According to DFT-LDA, P42/nmc-phase ZrO2 whose cation sites are 12.5% La and whose O sites are 3.12% vacant, the vacancies compensating the dopant (clamped to the polar phase's (001) plane at 0% biaxial strain, in its own lowest orientation, one quasi-random Zr28La4O62 cell) (remark: not checked against measurements; the tetragonal cell is distorted, and is tetragonal only on average) has a shortest pseudocubic lattice parameter of 5.089 angstrom, a length of the middle pseudocubic axis of 5.094 angstrom and a longest cell edge in the pseudocubic setting of 5.204 angstrom.

At the RPBE//rev-vdW-DF2 level, the reaction Ti(N(CH3)2)2Cl2(g) + 4 SiHCl3(g) → TiSi2(s) + 2 SiCl4(g) + 2 CH3NCH2(g) + 6 HCl(g) (remark: this method missed its lab check, putting depositions too far uphill) shows an E_elec(products) − E_elec(reactants) of 7.09 eV, a Gibbs free energy of reaction at 200 °C and 1 bar partial pressure of each gas of 3.70 eV, a Gibbs free energy of reaction at 300 °C and 1 bar partial pressure of each gas of 3.08 eV and a Gibbs free energy of reaction at 400 °C and 1 bar partial pressure of each gas of 2.46 eV.

At the ωB97M-V//r²SCAN+rVV10 level, the reaction O-H* + HfCl4 → O-HfCl3* + HCl at a full inhibitor layer of acetic acid (bound by AcOH + OH* → C2H3O2* + H2O; 6.7 per nm²), less one molecule per cell, on amorphous HfO2 surface with an OH density of 6.7 nm⁻² (1.19 nm² cell) (remark: not checked against measurements; from a constrained structure, not a true saddle; one patch of a glass that a learned potential made) shows an apparent activation energy relative to the separated reactants of -0.45 eV, a barrier height measured from the adsorbed state of 1.36 eV and a change in transition-state energy due to the inhibitor (inhibited − uninhibited, most favorable site on each) of 1.15 eV.

According to rev-vdW-DF2, SiH2N(CH3)2 adsorbed on CsCl-type RuSi(110) with Ru/Si termination has a longest Si-H bond length in the adsorbate of 1.74 angstrom.

According to harmonic transition-state theory on optB88-vdW//rev-vdW-DF2, Cl transfer from Al(CH3CH(CH2)CH3)3Cl* to the Al/Ir-terminated IrAl(110) surface to give Al(CH3CH(CH2)CH3)3* and Cl* (remark: the same calculation in rev-vdW-DF2 missed its lab check on barriers; a bond is so stretched that an adsorbate may be little more than its pieces; the barrier may be far too high, as the path may not begin at the reactant's lowest pose; only an estimate, as no saddle converged) has a base-10 logarithm of the forward reaction rate constant in s⁻¹ at 200 °C of 5.1, a base-10 logarithm of the forward reaction rate constant in s⁻¹ at 300 °C of 6.3 and a base-10 logarithm of the forward reaction rate constant in s⁻¹ at 400 °C of 7.1.

According to PBE0-D3(BJ)//ωB97X-D3(BJ), the gas-phase reaction HfCpCl3 + Si(NH2)(OSiH3)3 → Hf(NH2)Cl3 + Si(OSiH3)3(cyclo[CHCHCHCHCH]) (second reactant: a molecular model of an amino group on oxide; surface modeled: silicon oxynitride) (remark: not checked against measurements) has a H(products) − H(reactants) at 298 K of 129.6 kJ mol⁻¹.

According to HSE06 on r²SCAN geometries, the 96 O atoms in low-density amorphous structure of InGaZnO4 at 5.53 grams per cubic centimetre (defect-free, quenched sample 1) (remark: such values missed their lab check; a learned potential made the glass) has a mean absolute ¹⁷O quadrupolar coupling constant C_Q over all sites of 3.89 MHz, a ⟨abs(C_Q)⟩ of ¹⁷O over the 51 sites with 3 metal–O bonds each of 4.98 MHz and a ⟨abs(C_Q)⟩ of ¹⁷O over the 45 sites with 4 metal–O bonds each of 2.65 MHz.

According to scalar-relativistic MP2, an isolated pair of neutral Se and Nb atoms (lowest electronic state found, classical scattering by the repulsive part of the potential, by centre-of-mass energy) (remark: not checked against measurements; less sure, as one determinant describes the pair poorly) has a diffusion cross section at 100 eV of 4.60 Å², a diffusion cross section at 300 eV of 2.86 Å², a diffusion cross section at 1000 eV of 1.51 Å² and a diffusion cross section at 3000 eV of 0.810 Å².

According to optB88-vdW//rev-vdW-DF2, CH3CHCHC(ads) on CoSi2(111) with Si termination (remark: the same calculation in rev-vdW-DF2 missed its lab check) has a formation energy ΔEf with respect to gaseous CH4 and H2 of 4.12 eV.

At the optB88-vdW//rev-vdW-DF2 level, Al/Rh-terminated RhAl(110) with an adlayer of Cl atoms (1.01 nm² cell) (remark: not checked against measurements) shows an E_f per adsorbate at 1.0 nm⁻² (average, referenced to Cl2(g)) of -2.14 eV, an E_f per adsorbate at 3.0 nm⁻² (average, referenced to Cl2(g)) of -2.16 eV, an E_f per adsorbate at 4.0 nm⁻² (average, referenced to Cl2(g)) of -2.19 eV, an E_f per adsorbate at 5.9 nm⁻² (average, referenced to Cl2(g)) of -2.10 eV, an E_f per adsorbate at 6.9 nm⁻² (average, referenced to Cl2(g)) of -2.02 eV and an E_f per adsorbate at 7.9 nm⁻² (average, referenced to Cl2(g)) of -2.00 eV.

According to harmonic transition-state theory on rev-vdW-DF2, NH3* dissociation to NH2* + H* on O/Ru(0001) with 11.8 O atoms/nm² (1.02 nm² cell) (remark: this method missed its lab check on clean surfaces' barriers; any barrier to entering the layer is left out) has a log10(reaction probability per collision from the gas) at 300 °C, site blocking by the layer ignored of -4.2.

At the CCSD(T)//ωB97X-D3(BJ) level, the electron-induced cleavage of a free HfF2(NH3) molecule into neutral HfF2, the NH3⁺ fragment ion and 2 outgoing electrons (remark: not checked against measurements; the spin-orbit correction may lower a closed shell slightly too much) shows a thermochemical threshold at 0 K of 10.99 eV.